* molybdenum sulfide MoS2, two-dimensional structure: optB86b-vdW ionization energy 6.08 eV
* Bi2Se2Te, two-dimensional structure, parallel-stacked bilayer, Se on top of Bi: LDA ionization energy 5.76 eV
* SeTeW, two-dimensional structure: rev-vdW-DF2 (remark: doubtful) ionization energy 4.81 eV
* cadmium fluoride CdF2, two-dimensional structure, bilayer, 180° twist, F on top of Cd: PBE+D3(BJ) (remark: doubtful) ionization energy 8.46 eV
* molybdenum selenide MoSe2, two-dimensional structure: PBE+D2 ionization energy 5.34 eV
* tungsten sulfide WS2, two-dimensional structure: r2SCAN+rVV10 ionization energy 5.96 eV
* calcium chloride CaCl2, two-dimensional structure, parallel-stacked bilayer, Cl on top of Ca: r2SCAN+D3(BJ) ionization energy 8.41 eV
* Sc2SeTe2, two-dimensional structure, parallel-stacked bilayer, Te on top of Sc: PBE+D3(BJ) (remark: doubtful) ionization energy 5.29 eV
* GeSb2S4, sheet: MS2 (remark: doubtful) ionization energy 5.14 eV
* tin sulfide SnS2, two-dimensional structure, bilayer, 180° twist, S on top of Sn: PBE+D3(BJ) ionization energy 6.73 eV
* SSeSi, two-dimensional structure, bilayer, 0° twist, Se atop Se: LDA+SOC (remark: doubtful) ionization energy 6.00 eV
* BrGeI, two-dimensional structure, bilayer, 180° twist, I on top of Br: PBE (remark: doubtful) ionization energy 6.38 eV
* indium gallium sulfide InGaS2, two-dimensional structure, bilayer, 180° twist, S on top of Ga: PBE+D3(BJ) (remark: doubtful) ionization energy 5.70 eV
* SbScTe3, two-dimensional structure, parallel-stacked bilayer, Te on top of Sb: HSE06 (remark: doubtful: the step to a band edge, which was taken from another method's bands, may not hold here) ionization energy 3.65 eV
* bismuth telluride Bi2Te3, two-dimensional structure, bilayer, 180° twist, Te on top of Bi: HSE06 ionization energy 5.23 eV
* SSeW, two-dimensional structure, untwisted bilayer, Se facing a hollow of the other layer: PBE+D3(BJ) (remark: doubtful) ionization energy 5.63 eV